Calculated properties

| crystal | case | method | remark | result |
|---|---|---|---|---|
| outward hopping of atomic N at the Ru(10-11) facet | areal density 1.5 N atoms/nm², from the strongest binding site no more than 2.15 Å below the surface to the strongest one on it | r2SCAN+rVV10 on rescaled rev-vdW-DF2 geometries | the same calculation in rev-vdW-DF2 missed its lab check | overall barrier (without zero-point energy) 0.18 eV |
| (0001)-oriented LaF3 surface | ligand transfer F* + BBr3 → Br* + BFBr2, which hands Br to a top La atom (originally bonded to 9 F), cell area 1.33 nm² | RPBE//r2SCAN+rVV10 | r2SCAN+rVV10 missed its lab check on barriers; a lower path may exist; a more strongly bound state lies off this path | overall barrier (largest rise from any state to a later one, desorption included) 0.32 eV |